crystal, case, functional, remark, result
heavily cadmium-doped InAlP2 (P-4m2) with 12.5% aluminum-site substitution (1.4×10²¹ cm⁻³), "ordered alloy, periodic array of neutral dopants, at the undoped r2SCAN lattice, no spin-orbit coupling", LAK on r²SCAN geometries, not checked against measurements, EV − EF (undoped host with the same number of holes in jellium) 0.279 eV
heavily cadmium-doped GaAlAs2 (P-4m2) with 12.5% aluminum-site substitution (1.4×10²¹ cm⁻³), "ordered alloy, periodic array of neutral dopants, at the undoped r2SCAN lattice, no spin-orbit coupling", r²SCAN, not checked against measurements, EV − EF (undoped host with the same number of holes in jellium) 0.285 eV
bulk InAs (F-43m) in which 3.12% of the indium sites are occupied by calcium (impurity density 5.6×10²⁰ cm⁻³), "periodic array of neutral dopants, at the undoped r2SCAN+rVV10 lattice, no spin-orbit coupling", r²SCAN, not checked against measurements, EV − EF (undoped host with the same number of holes in jellium) 0.181 eV
heavily zinc-doped GaAlAs2 (P-4m2) with 12.5% aluminum-site substitution (1.4×10²¹ cm⁻³), "ordered alloy, periodic array of neutral dopants, at the undoped r2SCAN lattice, no spin-orbit coupling", TASK on r²SCAN geometries, not checked against measurements, "Fermi level depth below the valence band maximum (undoped host, rigid-band approximation, same hole concentration) 0.296 eV; rigid-band density of states at the Fermi level of the undoped host at the same hole concentration 7.4e+21 per eV per cm³"
2H-WS2 (P63/mmc) with N on 1% of the S sites (3.7×10²⁰ cm⁻³), "bulk layered crystal, periodic array of neutral dopants, at the undoped r2SCAN+rVV10 lattice, no spin-orbit coupling", r²SCAN on r²SCAN+rVV10 geometries, not checked against measurements, EV − EF (undoped host with the same number of holes in jellium) 0.268 eV
"Mg-substituted GaAlAs2 (P-4m2, 6.25% of Ga atoms replaced, dopant density 6.8×10²⁰ cm⁻³)", "ordered alloy, periodic array of neutral dopants, at the undoped r2SCAN lattice, no spin-orbit coupling", HSE06 on r²SCAN geometries, not checked against measurements, EV − EF (undoped host with the same number of holes in jellium) 0.200 eV
bulk CdTe (F-43m) in which 1.56% of the tellurium sites are occupied by arsenic (impurity density 2.3×10²⁰ cm⁻³), "periodic array of neutral dopants, at the undoped r2SCAN+rVV10 lattice, no spin-orbit coupling", LAK on r²SCAN geometries, not checked against measurements, "Fermi level depth below the valence band maximum (undoped host, rigid-band approximation, same hole concentration) 0.080 eV; rigid-band density of states at the Fermi level of the undoped host at the same hole concentration 4.3e+21 per eV per cm³"
AlSb (F-43m) with Mg on 3.12% of the Al sites (5.4×10²⁰ cm⁻³), "periodic array of neutral dopants, at the undoped r2SCAN+rVV10 lattice, no spin-orbit coupling", LAK on r²SCAN geometries, not checked against measurements, "Fermi level depth below the valence band maximum (undoped host, rigid-band approximation, same hole concentration) 0.180 eV; rigid-band density of states at the Fermi level of the undoped host at the same hole concentration 4.5e+21 per eV per cm³"
bulk GaP (F-43m) in which 1.56% of the gallium sites are occupied by cadmium (impurity density 3.9×10²⁰ cm⁻³), "periodic array of neutral dopants, at the undoped r2SCAN lattice, no spin-orbit coupling", r²SCAN, not checked against measurements, EV − EF (undoped host with the same number of holes in jellium) 0.137 eV
AlAs (F-43m) with Ge on 3.12% of the As sites (6.8×10²⁰ cm⁻³), "periodic array of neutral dopants, at the undoped r2SCAN lattice, no spin-orbit coupling", r²SCAN, not checked against measurements, EV − EF (undoped host with the same number of holes in jellium) 0.143 eV
AlAs (F-43m) with a substitutional silicon concentration of 1.4×10²¹ cm⁻³ (6.25% of the arsenic sublattice), "periodic array of neutral dopants, at the undoped r2SCAN lattice, no spin-orbit coupling", HSE06 on r²SCAN geometries, not checked against measurements, penetration of the Fermi level into the valence band 0.192 eV; depth of the Fermi level below the CBM 2.078 eV
"Mg-substituted GaAlAs2 (P-4m2, 6.25% of Al atoms replaced, dopant density 6.8×10²⁰ cm⁻³)", "ordered alloy, periodic array of neutral dopants, at the undoped r2SCAN lattice, no spin-orbit coupling", LAK on r²SCAN geometries, not checked against measurements, penetration of the Fermi level into the valence band 0.172 eV; depth of the Fermi level below the CBM 1.950 eV
germanium (space group Fd-3m) substitutionally doped with magnesium to 6.8×10²⁰ atoms/cm³ (1.56 atomic percent), "periodic array of neutral dopants, at the undoped r2SCAN lattice, no spin-orbit coupling, conduction band edge taken at L", TASK on r²SCAN geometries, not checked against measurements, "Fermi level depth below the valence band maximum (undoped host, rigid-band approximation, same hole concentration) 0.543 eV; rigid-band density of states at the Fermi level of the undoped host at the same hole concentration 4.4e+21 per eV per cm³"
BAs (F-43m) with a substitutional germanium concentration of 2.3×10²¹ cm⁻³ (6.25% of the arsenic sublattice), "periodic array of neutral dopants, at the undoped r2SCAN lattice, no spin-orbit coupling", TASK on r²SCAN geometries, not checked against measurements, EV − EF (undoped host with the same number of holes in jellium) 0.667 eV
BP (F-43m) with Ge on 6.25% of the P sites (2.7×10²¹ cm⁻³), "periodic array of neutral dopants, at the undoped r2SCAN lattice, no spin-orbit coupling", TASK on r²SCAN geometries, not checked against measurements; the Fermi level is uncertain, penetration of the Fermi level into the valence band 0.556 eV; depth of the Fermi level below the CBM 1.870 eV
bulk GaSb (F-43m) in which 3.12% of the gallium sites are occupied by zinc (impurity density 5.5×10²⁰ cm⁻³), "periodic array of neutral dopants, at the undoped r2SCAN+rVV10 lattice, no spin-orbit coupling", LAK on r²SCAN geometries, not checked against measurements, penetration of the Fermi level into the valence band 0.250 eV; depth of the Fermi level below the CBM 1.002 eV
ZnTe (F-43m) with P on 6.25% of the Te sites (1.1×10²¹ cm⁻³), "periodic array of neutral dopants, at the undoped r2SCAN+rVV10 lattice, no spin-orbit coupling", r²SCAN, not checked against measurements, "Fermi level depth below the valence band maximum (undoped host, rigid-band approximation, same hole concentration) 0.252 eV; rigid-band density of states at the Fermi level of the undoped host at the same hole concentration 7e+21 per eV per cm³"
GaP (F-43m) with a substitutional silicon concentration of 1.5×10²¹ cm⁻³ (6.25% of the phosphorus sublattice), "periodic array of neutral dopants, at the undoped r2SCAN lattice, no spin-orbit coupling", r²SCAN, not checked against measurements, penetration of the Fermi level into the valence band 0.285 eV; depth of the Fermi level below the CBM 1.942 eV
Si (Fd-3m) with Be on 0.781% of the Si sites (3.9×10²⁰ cm⁻³), "periodic array of neutral dopants, at the undoped r2SCAN lattice, no spin-orbit coupling", LAK on r²SCAN geometries, not checked against measurements, EV − EF (undoped host with the same number of holes in jellium) 0.254 eV
cubic BN (F-43m) with Be on 1.56% of the B sites (1.3×10²¹ cm⁻³), "periodic array of neutral dopants, at the undoped r2SCAN lattice, no spin-orbit coupling", HSE06 on r²SCAN geometries, not checked against measurements, EV − EF (undoped host with the same number of holes in jellium) 0.225 eV
Ge (Fd-3m) with Be on 3.12% of the Ge sites (1.4×10²¹ cm⁻³), "periodic array of neutral dopants, at the undoped r2SCAN lattice, no spin-orbit coupling, conduction band edge taken at L", r²SCAN, not checked against measurements, penetration of the Fermi level into the valence band 0.732 eV; depth of the Fermi level below the CBM 1.137 eV
bulk AlP (F-43m) in which 1.56% of the aluminum sites are occupied by beryllium (impurity density 3.8×10²⁰ cm⁻³), "periodic array of neutral dopants, at the undoped r2SCAN lattice, no spin-orbit coupling", LAK on r²SCAN geometries, not checked against measurements, penetration of the Fermi level into the valence band 0.079 eV; depth of the Fermi level below the CBM 2.451 eV
Fd-3m germanium host with zinc impurities at 3.12% occupancy of the Ge site (1.4×10²¹ cm⁻³), "periodic array of neutral dopants, at the undoped r2SCAN lattice, no spin-orbit coupling, conduction band edge taken at L", HSE06 on r²SCAN geometries, not checked against measurements, EV − EF (undoped host with the same number of holes in jellium) 0.741 eV
"C-substituted GaAlAs2 (P-4m2, 1.56% of As atoms replaced, dopant density 3.4×10²⁰ cm⁻³)", "ordered alloy, periodic array of neutral dopants, at the undoped r2SCAN lattice, no spin-orbit coupling", r²SCAN, not checked against measurements, "Fermi level depth below the valence band maximum (undoped host, rigid-band approximation, same hole concentration) 0.122 eV; rigid-band density of states at the Fermi level of the undoped host at the same hole concentration 4.7e+21 per eV per cm³"
"Cd-substituted InAlP2 (P-4m2, 3.12% of Al atoms replaced, dopant density 3.4×10²⁰ cm⁻³)", "ordered alloy, periodic array of neutral dopants, at the undoped r2SCAN lattice, no spin-orbit coupling", r²SCAN, not checked against measurements, penetration of the Fermi level into the valence band 0.129 eV; depth of the Fermi level below the CBM 2.017 eV
BAs (F-43m) with Si on 1.56% of the As sites (5.7×10²⁰ cm⁻³), "periodic array of neutral dopants, at the undoped r2SCAN lattice, no spin-orbit coupling", LAK on r²SCAN geometries, not checked against measurements, "Fermi level depth below the valence band maximum (undoped host, rigid-band approximation, same hole concentration) 0.249 eV; rigid-band density of states at the Fermi level of the undoped host at the same hole concentration 3.6e+21 per eV per cm³"
"γ-InSe (R3m) with 3.12 % of the In atoms substituted by Cd, i.e. 5.3×10²⁰ Cd per cm³", "bulk layered crystal, periodic array of neutral dopants, site beside 3 Se and 1 In (in its layer's lower half, along z), at the undoped r2SCAN+rVV10 lattice, site symmetry 3m, no spin-orbit coupling", HSE06 on r²SCAN+rVV10 geometries, "not checked against measurements; another form is close in energy, and other methods may prefer it", "Fermi level depth below the valence band maximum (undoped host, rigid-band approximation, same hole concentration) 0.320 eV; rigid-band density of states at the Fermi level of the undoped host at the same hole concentration 2.8e+21 per eV per cm³"
SiGe (F-43m) with a substitutional cadmium concentration of 1.5×10²¹ cm⁻³ (6.25% of the silicon sublattice), "ordered alloy, periodic array of neutral dopants, at the undoped r2SCAN lattice, no spin-orbit coupling", HSE06 on r²SCAN geometries, not checked against measurements, "Fermi level depth below the valence band maximum (undoped host, rigid-band approximation, same hole concentration) 0.672 eV; rigid-band density of states at the Fermi level of the undoped host at the same hole concentration 7.6e+21 per eV per cm³"
bulk InSb (F-43m) in which 1.56% of the indium sites are occupied by beryllium (impurity density 2.3×10²⁰ cm⁻³), "periodic array of neutral dopants, at the undoped r2SCAN+rVV10 lattice, no spin-orbit coupling", TASK on r²SCAN geometries, not checked against measurements, EV − EF (undoped host with the same number of holes in jellium) 0.134 eV
2H-WSe2 (P63/mmc) with P on 2.08% of the Se sites (6.7×10²⁰ cm⁻³), "bulk layered crystal, periodic array of neutral dopants, at the undoped r2SCAN+rVV10 lattice, no spin-orbit coupling", TASK on r²SCAN+rVV10 geometries, not checked against measurements; the sampled k-points may miss some valleys, penetration of the Fermi level into the valence band 0.292 eV; depth of the Fermi level below the CBM 1.588 eV
2H-MoSe2 (space group P63/mmc) with P replacing 1% of the Se atoms (3.2×10²⁰ cm⁻³), "bulk layered crystal, periodic array of neutral dopants, at the undoped r2SCAN+rVV10 lattice, no spin-orbit coupling", TASK on r²SCAN+rVV10 geometries, not checked against measurements, "Fermi level depth below the valence band maximum (undoped host, rigid-band approximation, same hole concentration) 0.190 eV; rigid-band density of states at the Fermi level of the undoped host at the same hole concentration 2.6e+21 per eV per cm³"
InAs (F-43m) with Sn on 3.12% of the As sites (5.6×10²⁰ cm⁻³), "periodic array of neutral dopants, at the undoped r2SCAN+rVV10 lattice, no spin-orbit coupling", TASK on r²SCAN geometries, not checked against measurements, "Fermi level depth below the valence band maximum (undoped host, rigid-band approximation, same hole concentration) 0.188 eV; rigid-band density of states at the Fermi level of the undoped host at the same hole concentration 4.5e+21 per eV per cm³"